Simulation summary

r²SCAN gives Sr2Fe2OS2Cl2 (space group I4/mmm) (remark: without LO-TO splitting) a highest Γ-point phonon frequency of 354 cm^-1. GGA-PBEsol predicts that Sc5Cr (space group Cmmm) (remark: not the ground state) has an E_form of 0.15 eV/atom. rVV10 gives TiSTe (space group P-6m2) (pressure: 3 GPa) an average DOS within approximately ±0.2 eV of the Fermi level of 0.829 states/eV per atom, a spin polarisation in the vicinity of the Fermi level of 24.34 % and a largest single-site spin moment (m_max) of 0.176 μB. LDA predicts that Y3ZrSn2 (space group P-4m2) (same cell size and shape as Sc3ZrSn2) has an average DOS within approximately ±0.2 eV of the Fermi level of 0.781 states/eV per atom. r2SCAN+D4 predicts that Mg2SiTe4 (space group I-42m) has a softest optical mode frequency at q = 0 (negative if unstable) of 47.84 cm^-1, a ⟨ε∞⟩ of 5.818, a directionally averaged long-wavelength refractive index of 2.412 and an extraordinary minus ordinary refractive index of 0.006. PET-OMat-S (machine-learned potential) gives SrCaSn2TeS3 (space group Pm) a cell volume per atom of 29.0 Å3/atom. HSE predicts that TiWCN (space group Amm2) has an E_form of -0.70 eV/atom. r²SCAN gives ZrRh2Li (space group P4/mmm) an E_form of -0.64 eV/atom. GGA-PBEsol predicts that In4Al4P3As5 (space group Cm) (remark: without LO-TO splitting) has a highest Γ-point phonon frequency of 403 cm^-1. DD-PBE0 gives InGa3Al4N8 (space group P3m1) a theoretical min. direct gap of 2.873 eV. HSE gives Zn3SSe2 (space group P3m1) a theoretical bandgap energy of 2.46 eV. HSE06+BSE predicts that α-RbN3 (space group I4/mcm) has a binding energy of the first direct exciton of 3.064 eV and a photon energy of the first optically allowed exciton resonance of 4.849 eV. HSE predicts that FeAlGe (space group P4/nmm) (+4.5% shear strain between [110] and [001]) has a theoretical bandgap energy of 0.00 eV. revTPSS predicts that PdPtSn2 (space group Pmn21) has an average DOS within approximately ±0.4 eV of the Fermi level of 0.280 states/eV per atom. vdW-DF2 predicts that Hf3Te2 (space group I4/mmm) has a cell volume per atom of 27.9 Å3/atom. HSE gives TaNbWMo (space group I4/mmm) (-1.5% (001) biaxial strain) (remark: without LO-TO splitting) a highest Γ-point phonon frequency of 267 cm^-1.